DFT results

Compound  Space group  Case  Theory  Remark  Result
adsorbate-free β-Si<sub>3</sub>N<sub>4</sub>(0001)  -  C atom (bonded to 2 H, O and C; C-O 1.41 Å, C-C 1.51 Å; one of 2 alike) of intact adsorbed Si(OEt)4, 0.67 nm⁻² coverage  r²SCAN ΔSCF on r²SCAN+rVV10 geometries  its lab check passed, but had no case like this; the surface is metastable, as it has a lower form; partly dissociated, with a bond stretched by over 18%  C 1s BE (vs. E<sub>vac</sub> of the adsorbate-free surface, one-point calibration to experiment) 292.50 eV
non-crystalline In–Ga–Zn oxide with [In]:[Ga]:[Zn] = 5:1:6  -  O atom (bonded to 1 In, 1 Ga and 2 Zn; 3.53 Å from the defect) at an O vacancy (charge +2; the missing O was bonded to 2 In and 2 Zn; nearest metals Zn at 2.2 Å, In at 2.2 Å, Zn at 2.6 Å, In at 2.6 Å and Ga at 3.3 Å)  HSE06 on r²SCAN geometries  such values missed their lab check; a learned potential made the glass  electric quadrupole coupling constant C_Q of the O-17 nucleus -2.28 MHz
diffusion of Ti along the (20-21)[1-210] symmetric tilt GB in hcp Ru  -  -  r2SCAN  this method missed its lab check  Ti_Ru–V_Ru pair migration barrier along [1-210] 1.75 eV; Ti_Ru–V_Ru pair migration barrier along [10-1-4] 3.12 eV
α-cristobalite SiO2(101) with 4.9 single silanols per nm²  -  reaction O-SiH2(NHtBu)* + H2O2 → O-SiH(NHtBu)(OH)* + H2O (oxidant's insertion; following O-H* + SiH2(NHtBu)2 → O-SiH2(NHtBu)* + tBuNH2; the grafted Si is bonded to one O of the surface), 1.63 nm² cell  transition-state theory on r²SCAN+rVV10  not checked against measurements  common logarithm of the reaction rate in s⁻¹ per open site under 1 Torr of reactant gas at 100 °C -3.8; common logarithm of the reaction rate in s⁻¹ per open site under 1 Torr of reactant gas at 200 °C -2.8; common logarithm of the reaction rate in s⁻¹ per open site under 1 Torr of reactant gas at 300 °C -2.1; common logarithm of the reaction rate in s⁻¹ per open site under 1 Torr of reactant gas at 400 °C -1.6; log10 k for the surface reaction of the adsorbed reactant (k in s⁻¹, 100 °C) -2.4; log10 k for the surface reaction of the adsorbed reactant (k in s⁻¹, 200 °C) 0.6
the reaction Ir(MeCp)(chd)* → Ir(cyclo[CH2CHCHCHCHCH])(MeCp)* + H* on Ir(211) precovered with 5.5 H per nm²  -  1.82 nm² cell, chd: 1,3-cyclohexadiene  r²SCAN+rVV10//rev-vdW-DF2  the same calculation in rev-vdW-DF2 missed its lab check on clean surfaces' barriers; the clean surface's value is doubtful; it binds differently on the clean surface  transition-state destabilization relative to the clean surface, both energies referenced to the gas (positive = less stable) 0.85 eV
rearranged form of bare monoclinic ZrO2(001), after adsorbing 0.9 HBr per nm²  -  reaction HBr(g) → HBr(surface, split or whole), 1.07 nm² cell  HSE06//r²SCAN+rVV10  not checked against measurements  mean energy change of the reaction on going from zero to this coverage -2.42 eV
amorphous HfO2 with 6.7 OH per nm²  -  band of the O-H stretch of OH bonded to two Hf (one mode per cell) at the reacting site before the step O-H* + HfCl4 → O-HfCl3* + HCl, 1.2 nm² cell  PBEsol  one small patch, and a learned potential made the glass  mean length of the bonds involved in the stretch 0.972 Å
oxygen vacancy in amorphous indium–tin oxide (In:Sn atomic ratio 1:1)  -  -  HSE06  a learned potential made the glass; probably too shallow; leaves out levels buried in the valence band; some of its traps are shallow in r2SCAN, and may ionise in a larger cell  σ of the occupied KS defect level over sites, charge 0 0.30 eV
gas-phase NbBr<sub>5</sub>···SiH(CH<sub>3</sub>)<sub>3</sub> adduct formed prior to ligand exchange to NbHBr<sub>4</sub> and SiBr(CH<sub>3</sub>)<sub>3</sub>  -  2S+1 = 1  PW6B95-D3(BJ)//ωB97X-D3(BJ)  not checked against measurements  enthalpy at 298 K with respect to the infinitely separated reactants -51.6 kJ/mol
non-crystalline In–Ga–Zn oxide with [In]:[Ga]:[Zn] = 10:1:1  -  Zn atom (bonded to 4 O; 3.56 Å from the defect) at interstitial H (charge -1; as a hydroxyl; nearest metals In at 2.3 Å, Zn at 2.4 Å, In at 2.5 Å, In at 2.7 Å and In at 2.9 Å)  r2SCAN  not checked against measurements; a learned potential made the glass; it may ionize in a larger cell; metals trap two of the electrons, and in HSE06 such forms are almost never as stable as charge +1; includes a lasting rearrangement of the glass; without the cell's charged background, about 0.2 eV higher per unit of positive charge; with the core hole its sign may differ  Zn 1s BE shift (initial state only) vs. mean Zn BE of the defect-free film 0.30 eV; Zn 1s binding energy shift without final-state effects, relative to the same atom in the absence of the defect -0.03 eV
ZrCp(NMe2)3 adsorbed on GaN(0001), with NH2 on three in four of the top Ga atoms and NH3 on the rest  -  coverage 0.95 per nm², intact  r²SCAN+rVV10  the slab has an unscreened polarization field  closest nonbonded H···H contact between adsorbate and surface 2.09 Å; largest Zr-C bond length change upon adsorption -0.053 Å; largest Zr-N bond length change upon adsorption 0.036 Å; largest C-H bond length change upon adsorption -0.012 Å
RhH(CO)<sub>4</sub>* → RhH(CO)<sub>3</sub>* + CO* on Rh(111)  -  -  harmonic transition-state theory on r²SCAN+rVV10//rev-vdW-DF2  the same calculation in rev-vdW-DF2 missed its lab check on barriers; a ligand is bound by another atom than usual; the barrier may be far too high, as the path may not begin at the reactant's lowest pose; it probably has a faster way to split; the slab's lower magnetic state isn't used  log10(k<sub>rev</sub>/s⁻¹) at 300 °C, per site at unit coverages 0.6
isolated Nb atom adsorbed on the clean α-Al<sub>2</sub>O<sub>3</sub>(0001) surface  -  adsorbed without reacting with the surface  PBEsol  the same calculation in r2SCAN+rVV10 missed its lab check; the program warned about an electronic state  energy gain on adsorption of an isolated atom, E(slab) + E(free atom) − E(adatom/slab) 3.50 eV
H interstitial near the polar-face interfaces of SiO<sub>2</sub> on 4H-SiC, model 3  -  d = 1.2 Å into a-SiO<sub>2</sub>, interface 1 (4H-SiC Si face, (0001)), 1C bonded at charge +1, 1Si bonded at charge -1  HISS  one site in one model; shallow levels aren't counted  lowest-formation-energy charge state with the Fermi level at the valence band edge of 4H-SiC 1 e; q at E<sub>F</sub> = E<sub>CBM</sub> (4H-SiC) -1 e
4H-SiC  P63mc  Mg on Si's site next to Ti on Si's site, 4H polytype, charge -1, spin 1/2, on the quasi-cubic site of Si and the quasi-cubic site of Si, about C1 symmetry  PBEsol on HSE06 geometries  -  total spin population on the C atoms 0.85 electrons; total spin population on the Mg atoms 0.04 electrons; total spin population on the Si atoms 0.07 electrons; total spin population on the Ti atoms 0.04 electrons
the reaction SiI3* → SiI2* + I* on Si-terminated HfSi(210) (axes b < c < a)  -  -  harmonic transition-state theory on RPBE//rev-vdW-DF2  further bonds break past the saddle  log10(k<sub>rev</sub>/s⁻¹) at 300 °C, per site at unit coverages 7.8
B in-diffusion at the Si-terminated (10-11) surface of hexagonal MoSi<sub>2</sub>  -  B at 1.4 at./nm², from its strongest binding site on the surface to its strongest within 2.15 Å below it  RPBE on rescaled rev-vdW-DF2 geometries  not checked against measurements  effective barrier for the overall process, ZPE not included 1.22 eV
H/Si(001)-(2×1) (fully covered apart from the reacting sites)  -  band of the Si-B stretch of BH2 bonded to two Si (one mode per cell) at the reacting site after the step BH3(g) → BH2* + H* (at neighbouring atoms of two dimers in one row (bare Si and bare Si)), in-plane cell area of 2.4 nm²  PBEsol  the product may have lower forms  harmonic frequency 718 cm⁻¹
Au  Fm-3m, no. 225  freestanding 1.19-nm-thick (111)-oriented thin film, slab of 5 atomic layers, ordered H adlayer (6.8 atoms/nm²) on the top surface, 300 K, transport along [1-21]  PBEsol + non-self-consistent spin-orbit coupling on rescaled r²SCAN geometries  not checked against measurements  ballistic conductance per unit width 10.4 G₀/nm; ballistic conductance per unit cross-sectional area 0.681 ×10¹⁵ S/m²; bulk-normalized ballistic conductance per area 0.770; electrical conductivity normalized to the bulk value for the same constant relaxation time 0.595; fraction of the adsorbate-free film's ballistic conductance along the same lattice direction 0.775
Co substituting for Al at the Al<sub>3</sub>Sc(111)/N-terminated TiN(111) coincidence interface  -  solute replacing the most open Al atom, one per 0.87 nm², 1:4 surface-cell coincidence, 0° rotation, strain on TiN -3.4% and -3.4%  r2SCAN  not checked against measurements; an idealized interface, with no sites tried inside the TiN  E<sub>seg</sub> relative to a substitutional site in bulk Al<sub>3</sub>Sc (negative if bound) -0.02 eV
non-crystalline In–Ga–Zn oxide with [In]:[Ga]:[Zn] = 2:3:1  -  O atom (bonded to 1 In and 2 Ga at 1.87 to 2.11 Å), pristine structure from quench run 3  r2SCAN  such values missed their lab check; a learned potential made the glass  electric quadrupole coupling constant C_Q of the O-17 nucleus 5.97 MHz; EFG tensor asymmetry 0.55
vapor-phase ligand metathesis of HfHI<sub>3</sub> with SiH<sub>4</sub> giving HfH<sub>2</sub>I<sub>2</sub> and SiH<sub>3</sub>I  -  -  transition-state theory with Eckart tunneling on PW6B95-D3(BJ)//ωB97X-D3(BJ)  not checked against measurements  log10(k<sub>∞</sub>/cm³ molecule⁻¹ s⁻¹) at 100 °C -25.9; log10(k<sub>∞</sub>/cm³ molecule⁻¹ s⁻¹) at 200 °C -22.5; log10(k<sub>∞</sub>/cm³ molecule⁻¹ s⁻¹) at 300 °C -20.8; log10(k<sub>∞</sub>/cm³ molecule⁻¹ s⁻¹) at 400 °C -19.7
fluorine-terminated β-phase Ga<sub>2</sub>O<sub>3</sub>(010), terminal F 2.9 nm⁻², bridging F 8.7 nm⁻²  -  etch step HCl(g) → Cl (on 1 Ga) + H (on 1 O) (HCl splitting its H-Cl bond, starting over Ga and O), simulation cell of 1.37 nm²  transition-state theory on HSE06-D3(BJ)//r²SCAN+rVV10  not checked against measurements; the surface is metastable, as it has a lower form  log10 of the elementary-step rate per free surface site in s⁻¹ from the gas at p = 1 Torr and T = 25 °C 4.1; log10 of the elementary-step rate per free surface site in s⁻¹ from the gas at p = 1 Torr and T = 250 °C 3.3; log10 of the elementary-step rate per free surface site in s⁻¹ from the gas at p = 1 Torr and T = 600 °C 3.0; log₁₀ of the surface reaction rate constant k (s⁻¹) from the adsorbed state at 25 °C 4.6; log₁₀ of the surface reaction rate constant k (s⁻¹) from the adsorbed state at 250 °C 8.0; log₁₀ of the surface reaction rate constant k (s⁻¹) from the adsorbed state at 600 °C 9.9
EtSH adsorbed on GaAs(100)-(2×2), ending in As-S pairs  -  undissociated, 0.78 molecules/nm²  rev-vdW-DF2//r²SCAN+rVV10  not checked against measurements  adsorption energy E<sub>ads</sub> (negative = exothermic) -0.58 eV
the reaction CH3CH2I* → C2H5* + I* on Mo(110) precovered with 1.7 C6H6 per nm²  -  1.75 nm² cell  rev-vdW-DF2  not checked against measurements  energy of reaction with all species adsorbed separately -2.06 eV
α-Ga<sub>2</sub>O<sub>3</sub> (R-3c) doped with Ge on 3.12% of the Ga sites (1.3×10²¹ cm⁻³)  -  periodically repeated neutral dopants, lattice constants fixed at the undoped r2SCAN values, no SOC  LAK on r²SCAN geometries  the same calculation in HSE06 missed its lab check  calculated band-gap change ΔE<sub>g</sub> for jellium electron doping of the pure host to the same carrier concentration -0.014 eV; electron optical effective mass (undoped host, same electron concentration, jellium background) 0.438 m_e; unscreened plasma frequency of the undoped host with the same number of electrons in a jellium background 2.02 eV
HCHO adsorbed on N-terminated ε-TaN(10-11)  -  -  r²SCAN+rVV10//rev-vdW-DF2  the same calculation in rev-vdW-DF2 missed its lab check  E<sub>ads</sub> (negative if bound) -3.55 eV; E<sub>form</sub> (ref. CH<sub>4</sub>(g), H<sub>2</sub>O(g), H<sub>2</sub>(g)) -0.94 eV
surface reaction Al(Me-amd)Cl(ads) → AlCl(ads) + Me-amd(ads) on RuAl(110) with mixed Al/Ru termination  -  Me-amd: N,N'-dimethylacetamidinate  harmonic transition-state theory on RPBE//rev-vdW-DF2  -  log10 k<sub>f</sub>(200 °C) in s⁻¹ 5.9; log10 k<sub>f</sub>(300 °C) in s⁻¹ 6.8; log10 k<sub>f</sub>(400 °C) in s⁻¹ 7.4; log10(k<sub>rev</sub>/s⁻¹) at 300 °C, per site at unit coverages 7.4
HfO<sub>2</sub> on In<sub>3</sub>GaZn<sub>2</sub>O<sub>8</sub> (both amorphous)  -  interstitial O (charge 0; 0.4 Å into the amorphous In3GaZn2O8 from the interface; nearest its centre are O at 0.0 Å, O at 1.5 Å and Zn at 2.1 Å) in a stack  PBEsol on HSE06 geometries  atoms' shifts narrowly missed their lab check; one small model of the interface  defect-induced initial-state O 1s binding-energy shift for one atom 2.8 Å from the defect center (2nd highest value among 3 site types at that distance) -0.12 eV; initial-state O 1s core-electron binding energy shift (ΔCEBE) induced by the defect on one atom lying 2.8 Å from its centre, the highest in value of 3 classes at that radius 0.01 eV; initial-state O 1s XPS shift produced by the defect at a single atomic site 2.9 Å from its center 0.09 eV; mean initial-state O 1s core-level shift (CLS) in binding energy due to the defect for 2 atoms at 3.1 Å from its centre 0.00 eV; initial-state Hf 4f XPS shift produced by the defect at a single atomic site 3.2 Å from its center 0.01 eV; initial-state Ga 2p XPS shift produced by the defect at a single atomic site 3.3 Å from its center 0.02 eV
Hf at the Σ11 (113)[1-10] symmetric tilt grain boundary in fcc Cu  -  substituting for Cu 2.2 Å from the boundary plane, one solute atom per 0.85 nm²  r2SCAN  this method missed its lab check  impurity segregation energy with respect to the substitutional position in bulk Cu (negative = attractive) -0.11 eV
Te-substituted BAs (F-43m, As-site dopant fraction 6.25%, dopant concentration 2.3×10²¹ cm⁻³)  -  periodically repeated neutral dopants, lattice constants fixed at the undoped r2SCAN values, no SOC  TASK on r²SCAN geometries  not checked against measurements  n/N<sub>D</sub> 1
joint HF–HCl attack on the Si-O bond of Si(OH)<sub>2</sub>F-OH in water  -  associative mechanism, 3 additional explicit waters, preformed etchant complex at 1 mol/L  ωB97M-V/SMD//B3LYP-D4  this method missed its lab check  reactant complex (RC) electronic energy relative to infinitely separated reactants -51.2 kJ/mol; electronic energy of the first transition state (Si–F bond formation with hydrogen transfer) with respect to the isolated reactants -28.0 kJ/mol; electronic energy of adduct IM1 with respect to the separated reactants -64.4 kJ/mol; E<sub>el</sub>(TS2, H transfer) − E<sub>el</sub>(separated reactants) -47.5 kJ/mol; E<sub>el</sub>(INT2, adduct) − E<sub>el</sub>(separated reactants) -70.0 kJ/mol; relative electronic energy of TS3 (Si-O scission, separated reactants set to zero) -63.7 kJ/mol